Calculated properties

Within r²SCAN molecular dynamics, the recoil ejection of Mo from the surface of N/Mo(100) at a coverage of 5.1 atoms/nm² (0 K, 0.79 nm² cell, one trajectory: Mo kicked outward along the normal with 7.589 eV, 9 Mo-Mo and 2 Mo-N bonds to the surface, 0.44 Å below the topmost atom) is found to have a normal translational energy E_n of Mo at time 14.81 fs of 6.25 eV, a normal translational energy E_n of Mo at time 28.15 fs of 4.87 eV, a normal translational energy E_n of Mo at time 47.8 fs of 3.16 eV, a normal translational energy E_n of Mo at time 70.25 fs of 1.83 eV, a normal translational energy E_n of Mo at time 98.32 fs of 1.07 eV and a normal translational energy E_n of Mo at time 137.62 fs of 0.61 eV.